Simulation summary

Formula; System; Theory; Remark; Result
Si(111) terminated with 1 ML H (one per top Si atom) and loaded with 0.9 HCl/nm²; reaction HCl(g) → HCl(surface, split or whole), surface unit cell of 1.15 nm²; r2SCAN+rVV10; "this method missed its lab check on metals; a rebuilt layer, which a real surface needn't reach"; mean reaction energy (from zero up to this coverage) -0.31 eV
initially unpassivated nickel (111) surface with chlorine adsorbed to an areal density of 9.6 atoms/nm²; reaction 1/2 Cl2(g) → Cl(surface), surface unit cell of 0.62 nm²; rev-vdW-DF2//r2SCAN+rVV10; r2SCAN+rVV10 missed its lab check; "mean reaction energy (from zero up to this coverage) -1.64 eV; mean reaction energy (from 6.4 per nm² up to this coverage) -0.55 eV"
β-Si3N4(0001) with 6.0 F and 6.0 NH per nm², after adsorbing 0.7 HF per nm²; reaction HF(g) → HF(surface, split or whole), 1.50 nm² cell; rev-vdW-DF2//r2SCAN+rVV10; not checked against measurements; mean reaction energy (from zero up to this coverage) -0.31 eV
initially unpassivated copper (100) surface with chlorine adsorbed to an areal density of 15.8 atoms/nm²; reaction 1/2 Cl2(g) → Cl(surface), surface unit cell of 1.01 nm²; rev-vdW-DF2//r2SCAN+rVV10; "r2SCAN+rVV10 missed its lab check; a rebuilt layer, which a real surface needn't reach"; "mean reaction energy (from zero up to this coverage) -1.40 eV; mean reaction energy (from 11.8 per nm² up to this coverage) -0.84 eV"
initially bare Ge(100), with buckled dimers (p(2×2)), after adsorbing 7.8 F per nm²; reaction 1/2 F2(g) → F(surface), 1.28 nm² cell; HSE06//r2SCAN+rVV10; "r2SCAN+rVV10 missed its lab check on metals; a rebuilt layer, which a real surface needn't reach"; "mean reaction energy (from zero up to this coverage) -3.55 eV; mean reaction energy (from 6.2 per nm² up to this coverage) -3.17 eV"
initially bare monoclinic ZrO2(-111), after replacing 1.5 O per nm² by 2 Br each; reaction O(surface) + Br2(g) → 2 Br(surface) + 1/2 O2(g), 1.33 nm² cell; HSE06//r2SCAN+rVV10; not checked against measurements; mean reaction energy (from zero up to this coverage) -0.47 eV
anatase TiO2(001) with 4.7 terminal OH nm⁻², after Br substitution of 3.1 OH nm⁻²; reaction OH(surface) + 1/2 Br2(g) → Br(surface) + 1/2 O2(g) + 1/2 H2(g), surface unit cell of 1.28 nm²; rev-vdW-DF2//r2SCAN+rVV10; not checked against measurements; mean reaction energy (from zero up to this coverage) 1.92 eV
Si0.5Ge0.5(100)-2×1 with one H per dimer atom, post-replacement of 3.3 H/nm² with Br; reaction H(surface) + HBr(g) → Br(surface) + H2(g), surface unit cell of 1.23 nm²; RPBE//r2SCAN+rVV10; "r2SCAN+rVV10 missed its lab check on metals; one random arrangement of the alloy"; "mean reaction energy (from zero up to this coverage) -0.70 eV; mean reaction energy (from 1.6 per nm² up to this coverage) -0.69 eV"
initially bare m-HfO2(-111) at an oxygen replacement density of 1.5 nm⁻², with 2 Br taking the place of each O; reaction O(surface) + 2 HBr(g) → 2 Br(surface) + H2O(g), surface unit cell of 1.31 nm²; HSE06//r2SCAN+rVV10; not checked against measurements; "mean reaction energy (from zero up to this coverage) -1.95 eV; mean reaction energy (from 0.8 per nm² up to this coverage) -1.84 eV"
initially bare Al(100), after adsorbing 6.3 Cl per nm²; reaction Cl(g) → Cl(surface), 1.27 nm² cell; RPBE//r2SCAN+rVV10; "r2SCAN+rVV10 missed its lab check; a rebuilt layer, which a real surface needn't reach"; mean reaction energy (from zero up to this coverage) -3.27 eV
initially bare bixbyite In2O3(111), after replacing 5.1 O per nm² by 2 F each; reaction O(surface) + 2 HF(g) → 2 F(surface) + H2O(g), 1.78 nm² cell; HSE06//r2SCAN+rVV10; "not checked against measurements; a rebuilt layer, which a real surface needn't reach"; "mean reaction energy (from zero up to this coverage) -1.42 eV; mean reaction energy (from 3.4 per nm² up to this coverage) -1.07 eV"
initially bare α-quartz SiO2(0001), closed by siloxane bridges, after replacing 7.0 O per nm² by 2 Cl each; reaction O(surface) + 2 HCl(g) → 2 Cl(surface) + H2O(g), 1.44 nm² cell; RPA@PBEsol//r2SCAN+rVV10; "not checked against measurements; a rebuilt layer, which a real surface needn't reach"; mean reaction energy (from zero up to this coverage) 0.26 eV
previously adsorbate-free (10-10) face of AlN loaded with 2.2 HBr per square nanometer; reaction HBr(g) → HBr(surface, split or whole), surface unit cell of 0.93 nm²; rev-vdW-DF2//r2SCAN+rVV10; not checked against measurements; "mean reaction energy (from zero up to this coverage) -3.45 eV; mean reaction energy (from 1.1 per nm² up to this coverage) -3.65 eV"
initially bare wurtzite-structure ZnO(10-10) in which each of 0.7 O per nm² has been replaced by 2 F; reaction O(surface) + 2 HF(g) → 2 F(surface) + H2O(g), surface unit cell of 1.34 nm²; r2SCAN+rVV10; not checked against measurements; mean reaction energy (from zero up to this coverage) -1.70 eV
H/NiAl(110) with 4.3 H atoms nm⁻² adsorbed on the originally clean surface; reaction H(g) → H(surface), surface unit cell of 0.92 nm²; rev-vdW-DF2//r2SCAN+rVV10; r2SCAN+rVV10 missed its lab check; mean reaction energy (from zero up to this coverage) -2.73 eV
initially bare InP(110), after adsorbing 2.7 F per nm²; reaction F(g) → F(surface), 1.47 nm² cell; rev-vdW-DF2//r2SCAN+rVV10; "r2SCAN+rVV10 missed its lab check on metals; a rebuilt layer, which a real surface needn't reach"; mean reaction energy (from zero up to this coverage) -4.52 eV
initially bare diamond(100), with symmetric dimers (2×1), after adsorbing 7.9 F per nm²; reaction 1/2 F2(g) → F(surface), 1.01 nm² cell; RPBE//r2SCAN+rVV10; "r2SCAN+rVV10 missed its lab check on metals; r2SCAN+rVV10's magnetism here may be an artefact"; "mean reaction energy (from zero up to this coverage) -3.48 eV; mean reaction energy (from 4.0 per nm² up to this coverage) -3.47 eV"
restructured surface of fluorine-containing amorphous Al2O3 following uptake of 3.6 HF per nm²; reaction HF(g) → HF(surface, split or whole), surface unit cell of 1.11 nm²; rev-vdW-DF2//r2SCAN+rVV10; "not checked against measurements; a rebuilt layer, which a real surface needn't reach; one patch of a glass that a learned potential made"; "mean reaction energy (from zero up to this coverage) -1.26 eV; mean reaction energy (from 1.8 per nm² up to this coverage) -1.09 eV"
hydroxylated rutile SnO2(110), with 4.7 terminal OH and 4.7 bridging OH per nm², after replacing 2.3 OH per nm² by F; reaction OH(surface) + 1/2 F2(g) → F(surface) + 1/2 O2(g) + 1/2 H2(g), surface unit cell of 1.29 nm²; rev-vdW-DF2//r2SCAN+rVV10; "not checked against measurements; sensitive to the slab's thickness"; mean reaction energy (from zero up to this coverage) -0.48 eV
initially unpassivated molybdenum (110) surface with nitrogen adsorbed to an areal density of 1.2 atoms/nm²; reaction 1/2 N2(g) → N(surface), surface unit cell of 0.84 nm²; r2SCAN+rVV10; this method missed its lab check; mean reaction energy (from zero up to this coverage) -1.88 eV
initially bare TiN(100) after substitution of 5.6 N per nm², each by 3 Cl; reaction N(surface) + 3/2 Cl2(g) → 3 Cl(surface) + 1/2 N2(g), surface unit cell of 0.71 nm²; rev-vdW-DF2//r2SCAN+rVV10; "not checked against measurements; a rebuilt layer, which a real surface needn't reach"; mean reaction energy (from zero up to this coverage) -3.59 eV
GaN(0001) (initially 0.75 ML OH + 0.25 ML H2O filling the Ga top sites) with 2.9 Br atoms per nm² in place of OH; reaction OH(surface) + HBr(g) → Br(surface) + H2O(g), surface unit cell of 1.05 nm²; RPBE//r2SCAN+rVV10; "not checked against measurements; a rebuilt layer, which a real surface needn't reach; the polar slab has an unscreened field; the starting surface has a lower form"; "mean reaction energy (from zero up to this coverage) -0.64 eV; mean reaction energy (from 1.0 per nm² up to this coverage) -0.70 eV"
4H-SiC(0001), with one H on each top Si atom, after adsorbing 1.0 O per nm²; reaction H2O(g) → O(surface) + H2(g), surface unit cell of 0.98 nm²; r2SCAN+rVV10; "this method missed its lab check on metals; on the hexagonally stacked one of this polytype's two terraces"; mean reaction energy (from zero up to this coverage) -0.97 eV
initially bare Ru(10-10), after adsorbing 6.5 O per nm²; reaction H2O(g) → O(surface) + H2(g), 0.92 nm² cell; RPBE//r2SCAN+rVV10; "r2SCAN+rVV10 missed its lab check; r2SCAN+rVV10's magnetism here may be an artefact"; mean reaction energy (from zero up to this coverage) 0.06 eV